First-principles data

| Compound | Space group | System | Method | Remark | Result |
|---|---|---|---|---|---|
| L10 NiFe | No. 123 | gold replacing nickel (Au_Ni), substitution level 1/16 | SOGGA | - | density of states within about 0.4 eV of the Fermi level 0.792 states/eV per atom; spin polarisation near the Fermi level -43.36 %; net spin moment of the cell 52.1 μB; largest spin moment on one atom 2.667 μB |
| ScFe8Al3 | No. 156 | neutral missing aluminum atom (v_Al) (next to 4 Al and 12 Fe), 36 atoms per supercell | PBEsol | - | density of states within about 0.4 eV of the Fermi level 1.088 states/eV per atom; spin polarisation near the Fermi level -3.86 %; net spin moment of the cell 24.02 μB; largest spin moment on one atom 1.366 μB |
| WTlOBr4 | No. 2 | sulfur replacing oxygen (S_O), substitution level 1/4 | optB88-vdW | - | density of states within about 0.4 eV of the Fermi level 0.486 states/eV per atom |
| Cu10Sn3 | No. 176 | lithium replacing copper (Li_Cu) (site 1 of 4), substitution level 1/20 | HSE12s | - | density of states within about 0.4 eV of the Fermi level 0.170 states/eV per atom |
| Sn3Ge4 | No. 1 | indium replacing tin (In_Sn) (site 2 of 6), substitution level 1/12 | r2SCAN+rVV10 | - | density of states within about 0.4 eV of the Fermi level 0.127 states/eV per atom |
| Y4Au3Zn | No. 123 | neutral gold on the zinc site (Au_Zn), 32 atoms per supercell | HSEsol | - | density of states within about 0.4 eV of the Fermi level 0.480 states/eV per atom |
| In4Ga3AlSe8 | No. 111 | neutral missing indium atom (v_In), 32 atoms per supercell | HSE06 | doubtful: a reported test of magnetic order or of stability may not show what is said of it | density of states within about 0.4 eV of the Fermi level 0.196 states/eV per atom |
| Pt2Te3 | C2/m | Bi substituting for Pt (next to 6 Te), 1 in 12 | r2SCAN | - | density of states within about 0.4 eV of the Fermi level 0.366 states/eV per atom |
| Ca2Pt3InAl4 | No. 115 | neutral missing platinum atom (v_Pt) (5-fold site), 30 atoms per supercell | PBEsol | - | density of states within about 0.4 eV of the Fermi level 0.478 states/eV per atom |
| Pt3AuZn4 | No. 123 | nickel replacing platinum (Ni_Pt) (site 2 of 2), substitution level 1/12 | r2SCAN+rVV10 | - | density of states within about 0.4 eV of the Fermi level 0.242 states/eV per atom |
| Ca4SnP | No. 123 | gallium replacing tin (Ga_Sn), substitution level 1/4 | TM | - | density of states within about 0.4 eV of the Fermi level 0.381 states/eV per atom |
| MgLa2Ir3Ge4 | No. 21 | - | GAM | - | density of states within about 0.4 eV of the Fermi level 0.666 states/eV per atom |
| Fe3Co5 | No. 99 | chromium replacing iron (Cr_Fe) (site 1 of 3), substitution level 1/12 | r2SCAN+rVV10 | - | density of states within about 0.4 eV of the Fermi level 0.680 states/eV per atom; spin polarisation near the Fermi level -51.71 %; net spin moment of the cell 71.41 μB; largest spin moment on one atom 3.056 μB |
| BaLaAu2Zn2 | No. 164 | gallium replacing zinc (Ga_Zn), with 12.5% gallium | AM05 | - | density of states within about 0.4 eV of the Fermi level 0.690 states/eV per atom |
| Ca2Ir2GaSi | No. 99 | magnesium replacing calcium (Mg_Ca) (8-fold site), substitution level 1/8 | PBEsol | - | density of states within about 0.4 eV of the Fermi level 0.381 states/eV per atom |
| MnPd3 | P63/mmc | neutral Pd-on-Mn antisite, 24-atom cell | r2SCAN | - | density of states within about 0.4 eV of the Fermi level 0.815 states/eV per atom; spin polarisation near the Fermi level -23.81 %; net spin moment of the cell 26.4 μB; largest spin moment on one atom 4.305 μB |